Computed values

| Compound | Symmetry | Case | Functional | Remark | D(E) averaged from about 0.4 eV below to about 0.4 eV above EF [states/eV per atom] |
|---|---|---|---|---|---|
| FeB-type LaSi | - | - | r2SCAN | - | 0.764 |
| cubic H₂Ti | - | neutral titanium vacancy, 48 atoms/cell | PBE | - | 0.406 |
| hexagonal CMo₂N₂Nb | P6̄m2 | phosphorus substituting for carbon, 1 of 4 replaced | PBE | - | 0.306 |
| tetragonal InPPd₅ | P4/mmm | sulfur substituting for phosphorus, 1 of 4 replaced | PBEsol | - | 0.257 |
| RuCuAl4 | P4/mmm | neutral Ru vacancy, 24-atom cell | LDA | - | 0.425 |
| cubic CdNa₂Pb | F4̄3m | neutral cadmium vacancy, 32 atoms/cell | r2SCAN | - | 0.208 |
| α-SnO | P4/nmm | N substituting for O, 12.5% N | LDA | - | 0.116 |
| NbWTe4 | P-6m2 | - | r2SCAN | doubtful: the average over energy may be far from the value at the Fermi level itself, and can even change the other way | 0.441 |